We ran RS-DDH on KZrPO5 in C2/c and found that its theoretical band gap E_g is 6.88 eV.
We ran HSE06+D3(BJ) on 3R-TaS2 (+2% (0001) biaxial strain) and found that its theoretical band gap E_g is 0.00 eV.
We ran HSE06+D3(BJ) on W3MoS2Se6 in P3m1 (+1.5% biaxial strain parallel to (0001), zero out-of-plane strain) and found that its theoretical band gap E_g is 0.71 eV.
We ran TASK on Ge2Sn2TeSSe2 in Cm and found that its theoretical band gap E_g is 0.52 eV.
We ran HISS+SOC on the Ti-Pt-Cu compound TiPtCu2 in I4/mmm and found that its theoretical band gap E_g is 0.00 eV.
We ran PBEsol on Sr2Cu2MgO2Se2 in I4/mmm and found that its theoretical band gap E_g is 1.22 eV.
We ran HLE16 on Cs2O8IBr in I-4m2 (+1.5% (001) biaxial strain) and found that its theoretical band gap E_g is 3.04 eV.
We ran RS-DDH on C3IN in P2_1/m and found that its theoretical band gap E_g is 5.40 eV.